Calculated properties

Formula  Symmetry  Theory  Remark  Result
PbAuNd  P63/mmc  r²SCAN  -  principal EFG component V_zz at the Pb site -9.96 ×10²¹ V/m²; EFG asymmetry (Pb) 0.00
NiCoAs  Pnma  r²SCAN  -  PDOS(E_F) of cobalt 3d orbitals per eV per atom of Co 0.43; PDOS(E_F) of nickel 3d orbitals per eV per atom of Ni 0.30; PDOS(E_F) of arsenic 4s orbitals per eV per atom of As 0.016; PDOS(E_F) of arsenic 4p orbitals per eV per atom of As 0.11
Rb2CrBr6  Fm-3m  r2SCAN+U+rVV10  -  PDOS(E_F) of chromium 3d orbitals per eV per atom of Cr 0.19; PDOS(E_F) of bromine 4p orbitals per eV per atom of Br 1.23
SnK6Br8  R-3  r2SCAN+rVV10 shifted to the HSE06 gap  -  energy at which direct absorption first reaches 1 per micrometre 4.32 eV; calculated absorption threshold measured from the band-gap energy 0.08 eV; energy at which direct absorption first reaches 10 per micrometre 4.33 eV; 589 nm absorption coefficient due to k-conserving transitions 0.00 per μm; ideal solar cell efficiency η (thickness L = 0.5 μm, direct absorption) 0.0 %
C14H14AgClN4O6  C2/c  r2SCAN+rVV10  -  elastic stiffness constant C11 24.8 GPa; elastic stiffness constant C12 16.1 GPa; elastic stiffness constant C13 21.1 GPa; elastic stiffness constant C22 43.7 GPa; elastic stiffness constant C23 17.8 GPa; elastic stiffness constant C33 93.0 GPa
MgRb2IBr3  Immm  r2SCAN+rVV10  -  principal EFG component V_zz at the Rb site -1.81 ×10²¹ V/m²; EFG asymmetry (Rb) 0.33; magnitude of C_Q(Rb) 5.85 MHz; frequency of the uppermost Rb NQR line 2.98 MHz; principal EFG component V_zz at the Mg site -0.59 ×10²¹ V/m²; EFG asymmetry (Mg) 0.58
Zr2Ge  I4/mcm  r²SCAN  metallic, and in good metals electrons carry most of the heat  electronic thermal conductivity from the Wiedemann–Franz law at room temperature 34 W/(m K); Pugh's ratio B/G 1.42; longitudinal speed of sound 5.91 km s⁻¹; shear wave velocity 3.56 km s⁻¹; Debye velocity 3.94 km s⁻¹; Debye characteristic temperature 432 K; minimum phonon thermal conductivity 0.98 W/(m K)
NiCuI4  C2  HSE  -  largest sphere-integrated Ni moment magnitude 1.57 Bohr magnetons; largest sphere-integrated Cu moment magnitude 0.42 Bohr magnetons; largest sphere-integrated I moment magnitude 0.12 Bohr magnetons
ZnRu2Mg  P4mm  r²SCAN  -  elastic stiffness constant C11 265 GPa; elastic stiffness constant C12 71.0 GPa; elastic stiffness constant C13 115 GPa; elastic stiffness constant C33 131 GPa; elastic stiffness constant C44 133 GPa; elastic stiffness constant C66 115 GPa
ZnSr2As2  P-6m2  r2SCAN+rVV10  -  average Sr Bader charge 1.38 e; average Zn Bader charge 0.30 e; average As Bader charge -1.53 e
Zn7Pt3Pd  Cmcm  r²SCAN  -  reflectance (λ = 450 nm) 49 %; reflectance (λ = 550 nm) 59 %; reflectance (λ = 633 nm) 60 %; reflectance (λ = 650 nm) 61 %
Sc8CS3  R-3m  r²SCAN  -  Sc 3d orbital occupancy per atom 1.9; Sc 3d-band center vs. E_F (occupied states) -2.02 eV; C 2p orbital occupancy per atom 3.5; C 2p-band center vs. E_F (occupied states) -2.96 eV; S 3p orbital occupancy per atom 4.7; S 3p-band center vs. E_F (occupied states) -5.50 eV